First-principles data

HSE gives the Au_B defect in c-boron nitride a PL FWHM (300 K, electron capture, initial charge 0) of 0.55 eV.
DD-RSH-CAM gives the Mo_Al defect in Al₂SbAs (No. 115) (chemically ordered alloy) a PL FWHM (300 K, electron capture, initial charge +1) of 0.28 eV.
HSE predicts that the Ti_La defect in rhombohedral lanthanum aluminate (remark: this method missed its lab check on levels) has a PL FWHM (300 K, electron capture, initial charge +1) of 0.78 eV.
DD-RSH-CAM predicts that the Wᵢ defect in cubic scandium oxide (remark: a lower state may be missing; a charge may not be stable; this method missed its lab check on levels) has an emission FWHM at 300 K for hole capture in charge state +2 of 0.66 eV.
HSE predicts that the Pd_Sn defect in inverse spinel zinc orthostannate (No. 91) has an emission FWHM at 300 K for hole capture in charge state -1 of 0.68 eV.
DD-RSH-CAM predicts that the Pt_Sn defect in rutile tin dioxide (No. 136) (remark: a charge may not be stable) has a PL FWHM (300 K, electron capture, initial charge +1) of 0.66 eV.